Simulation summary

Task: estimate the HSE result for the Li<sub>Zn</sub>-Ag<sub>Zn</sub> complex in wurtzite ZnO (#186) (charge -1, spin 1/2, about Cs symmetry, nucleus: O with 3 Zn at 1.93 to 1.97 Å and 1 Ag at 2.09 Å, 2.09 Å from the atom with the most spin).
Answer: principal ¹⁷O hyperfine value (smallest in size) 1.87 MHz, principal ¹⁷O hyperfine value (middle in size) 2.37 MHz, principal ¹⁷O hyperfine value (largest in size) -48.5 MHz and core-polarization part of the isotropic ¹⁷O hyperfine coupling 13.9 MHz

Task: estimate the HSE result for the Va<sub>O</sub>-Hf<sub>La</sub> complex in hexagonal La<sub>2</sub>O<sub>3</sub> (charge -2, spin 3/2, on the O site with 4 La at a mean 2.39 Å, about C3v symmetry, nucleus: O with 4 La at 2.35 to 2.48 Å, 5.89 Å from the atom with the most spin) (remark: the ground state is unsure).
Answer: principal ¹⁷O hyperfine value (smallest in size) -2.01 MHz, principal ¹⁷O hyperfine value (middle in size) -2.01 MHz, principal ¹⁷O hyperfine value (largest in size) -2.71 MHz and core-polarization part of the isotropic ¹⁷O hyperfine coupling 0.14 MHz

Q: What does HSE give for the Va<sub>Al</sub>-Hf<sub>Al</sub> complex in theta-Al<sub>2</sub>O<sub>3</sub> (#12) (charge 0, spin 1, on the Al site with 4 O at a mean 1.77 Å and the Al site with 4 O at a mean 1.77 Å, about Cs symmetry, nucleus: O with 2 Al at 1.79 to 1.89 Å, with the most spin, mean of 2 alike) (remark: the ground state is unsure)?
A: The principal ¹⁷O hyperfine value (smallest in size) is 37.4 MHz, the principal ¹⁷O hyperfine value (middle in size) is 37.7 MHz, the principal ¹⁷O hyperfine value (largest in size) is -154 MHz and the core-polarization part of the isotropic ¹⁷O hyperfine coupling is 53.4 MHz.

Q: What does HSE give for Os on Ti's site in rutile TiO2 (P42/mnm) (charge 0, spin 1, about D2h symmetry, nucleus: O with 3 Ti at 1.95 to 1.97 Å, 4.08 Å from the atom with the most spin, mean of 8 alike)?
A: The principal ¹⁷O hyperfine value (smallest in size) is 0.02 MHz, the principal ¹⁷O hyperfine value (middle in size) is 0.04 MHz, the principal ¹⁷O hyperfine value (largest in size) is -0.81 MHz and the core-polarization part of the isotropic ¹⁷O hyperfine coupling is 0.11 MHz.

Q: What does HSE give for the H<sub>i</sub>-Va<sub>Ge</sub> complex in alpha-quartz GeO<sub>2</sub> (charge 0, spin 1/2, about C1 symmetry, nucleus: O with 1 Ge at 1.78 Å, with the most spin)?
A: The principal ¹⁷O hyperfine value (smallest in size) is 98.2 MHz, the principal ¹⁷O hyperfine value (middle in size) is 102 MHz, the principal ¹⁷O hyperfine value (largest in size) is -315 MHz and the core-polarization part of the isotropic ¹⁷O hyperfine coupling is 118 MHz.

Q: What does HSE give for the Cu<sub>i</sub>-Ba<sub>Hf</sub> complex in monoclinic HfO<sub>2</sub> (#14) (charge 0, spin 1/2, about C1 symmetry, nucleus: O with 1 Cu at 1.90 Å, 2 Hf at 2.02 to 2.13 Å and 1 Ba at 2.46 Å, 1.9 Å from the atom with the most spin)?
A: The principal ¹⁷O hyperfine value (smallest in size) is -25.0 MHz, the principal ¹⁷O hyperfine value (middle in size) is -25.1 MHz, the principal ¹⁷O hyperfine value (largest in size) is -71.1 MHz and the core-polarization part of the isotropic ¹⁷O hyperfine coupling is 12.1 MHz.

Task: estimate the HSE result for Al on Zr's site next to Ti on Hf's site in HfZrO4 (Pc) (polar orthorhombic phase, Hf and Zr in alternate (001) planes, charge 0, spin 1/2, about C1 symmetry, nucleus: O with 1 Ti at 1.96 Å and 2 Zr at 2.03 to 2.28 Å, 2.7 Å from the atom with the most spin) (remark: a lower, rearranged state exists).
Answer: principal ¹⁷O hyperfine value (smallest in size) -0.10 MHz, principal ¹⁷O hyperfine value (middle in size) -0.21 MHz, principal ¹⁷O hyperfine value (largest in size) -22.3 MHz and core-polarization part of the isotropic ¹⁷O hyperfine coupling 6.16 MHz

Q: What does HSE give for the Y<sub>Zr</sub>-Nb<sub>Zr</sub> complex in monoclinic ZrO<sub>2</sub> (charge +1, spin 1/2, about C1 symmetry, nucleus: O with 1 Nb at 1.89 Å, 1 Zr at 2.23 Å and 1 Y at 2.24 Å, 2.86 Å from the atom with the most spin)?
A: The principal ¹⁷O hyperfine value (smallest in size) is -0.42 MHz, the principal ¹⁷O hyperfine value (middle in size) is -0.73 MHz, the principal ¹⁷O hyperfine value (largest in size) is -13.2 MHz and the core-polarization part of the isotropic ¹⁷O hyperfine coupling is 3.46 MHz.

Task: estimate the HSE result for the Zn<sub>In</sub>-Si<sub>In</sub> complex in c-In<sub>2</sub>O<sub>3</sub> (charge +1, spin 1/2, on the In site with 6 O at a mean 2.19 Å and the In site with 6 O at a mean 2.19 Å, about C1 symmetry, nucleus: O with 3 In at 2.12 to 2.20 Å and 1 O at 2.23 Å, with the most spin) (remark: a lower, rearranged state exists).
Answer: principal ¹⁷O hyperfine value (smallest in size) 20.4 MHz, principal ¹⁷O hyperfine value (middle in size) 21.5 MHz, principal ¹⁷O hyperfine value (largest in size) -250 MHz and core-polarization part of the isotropic ¹⁷O hyperfine coupling 78.9 MHz

Task: estimate the HSE result for the Va<sub>O</sub>-Li<sub>Ga</sub> complex in monoclinic Ga<sub>2</sub>O<sub>3</sub> (charge +2, spin 1, on the Ga site with 4 O at a mean 1.84 Å and the O site with 3 Ga at a mean 1.91 Å, about Cs symmetry, nucleus: O with 1 Li at 1.84 Å and 2 Ga at 1.89 to 2.02 Å, with the most spin, mean of 2 alike).
Answer: principal ¹⁷O hyperfine value (smallest in size) 31.9 MHz, principal ¹⁷O hyperfine value (middle in size) 33.0 MHz, principal ¹⁷O hyperfine value (largest in size) -152 MHz and core-polarization part of the isotropic ¹⁷O hyperfine coupling 52.5 MHz

Task: estimate the HSE result for the Si<sub>Y</sub>-N<sub>O</sub> complex in cubic Y<sub>2</sub>O<sub>3</sub> (charge -1, spin 1/2, on the Y site with 6 O at a mean 2.28 Å, about C1 symmetry, nucleus: O with 4 Y at 2.23 to 2.30 Å, 4.26 Å from the atom with the most spin) (remark: this charge is never the stable one).
Answer: principal ¹⁷O hyperfine value (smallest in size) -13.8 MHz, principal ¹⁷O hyperfine value (middle in size) -14.6 MHz, principal ¹⁷O hyperfine value (largest in size) -25.0 MHz and core-polarization part of the isotropic ¹⁷O hyperfine coupling 2.12 MHz

Task: estimate the HSE result for the H<sub>i</sub>-La<sub>Hf</sub> complex in HfSiO<sub>4</sub> (#141) (charge -1, spin 1/2, about C1 symmetry, nucleus: O with 1 Si at 1.63 Å, 1 Hf at 2.11 Å and 1 La at 2.50 Å, 1.91 Å from the atom with the most spin) (remark: this charge is never the stable one).
Answer: principal ¹⁷O hyperfine value (smallest in size) -30.6 MHz, principal ¹⁷O hyperfine value (middle in size) -31.3 MHz, principal ¹⁷O hyperfine value (largest in size) -112 MHz and core-polarization part of the isotropic ¹⁷O hyperfine coupling 22.2 MHz

Q: What does HSE give for the P<sub>Si</sub>-F<sub>O</sub> complex in ZrSiO<sub>4</sub> (#141) (charge -1, spin 1/2, about C1 symmetry, nucleus: O with 1 Si at 1.62 Å and 2 Zr at 2.12 to 2.33 Å, 2.33 Å from the atom with the most spin) (remark: this charge is never the stable one)?
A: The principal ¹⁷O hyperfine value (smallest in size) is -6.68 MHz, the principal ¹⁷O hyperfine value (middle in size) is -6.71 MHz, the principal ¹⁷O hyperfine value (largest in size) is -9.45 MHz and the core-polarization part of the isotropic ¹⁷O hyperfine coupling is 0.27 MHz.

Task: estimate the HSE result for the Tc<sub>Ti</sub> defect in tetragonal SrTiO<sub>3</sub> (charge +1, spin 1, about C1 symmetry, nucleus: O with 1 Ti at 1.90 Å, 1 Tc at 2.01 Å and 2 Sr at 2.71 to 2.75 Å, 2.01 Å from the atom with the most spin) (remark: some of the distortion may be the host's own).
Answer: principal ¹⁷O hyperfine value (smallest in size) -1.83 MHz, principal ¹⁷O hyperfine value (middle in size) -1.89 MHz, principal ¹⁷O hyperfine value (largest in size) 5.93 MHz and core-polarization part of the isotropic ¹⁷O hyperfine coupling 3.32 MHz

Q: What does HSE give for the Re<sub>Si</sub> defect in low quartz (SiO<sub>2</sub>) (charge +1, spin 1, about C2 symmetry, nucleus: O with 1 Si at 1.66 Å and 1 Re at 1.82 Å, 1.82 Å from the atom with the most spin, mean of 2 alike)?
A: The principal ¹⁷O hyperfine value (smallest in size) is 6.80 MHz, the principal ¹⁷O hyperfine value (middle in size) is -7.70 MHz, the principal ¹⁷O hyperfine value (largest in size) is -12.6 MHz and the core-polarization part of the isotropic ¹⁷O hyperfine coupling is 7.43 MHz.

Q: What does HSE give for the Va<sub>Mg</sub>-F<sub>O</sub> complex in B1 MgO (charge +2, spin 3/2, about C2v symmetry, nucleus: O with 6 Mg at 2.08 to 2.14 Å, 2.93 Å from the atom with the most spin, mean of 4 alike) (remark: HSE06, which gave the structure, may spread the hole too far)?
A: The principal ¹⁷O hyperfine value (smallest in size) is 1.10 MHz, the principal ¹⁷O hyperfine value (middle in size) is 1.10 MHz, the principal ¹⁷O hyperfine value (largest in size) is -4.44 MHz and the core-polarization part of the isotropic ¹⁷O hyperfine coupling is 1.48 MHz.

Task: estimate the HSE result for the F<sub>i</sub>-Li<sub>Zn</sub> complex in InGaZnO<sub>4</sub> (#10) (Ga and Zn ordered in rows, charge +1, spin 3/2, about C1 symmetry, nucleus: O with 2 Ga at 1.83 to 2.05 Å and 1 Zn at 2.21 Å, with the most spin).
Answer: principal ¹⁷O hyperfine value (smallest in size) 17.9 MHz, principal ¹⁷O hyperfine value (middle in size) 18.0 MHz, principal ¹⁷O hyperfine value (largest in size) -84.4 MHz and core-polarization part of the isotropic ¹⁷O hyperfine coupling 29.4 MHz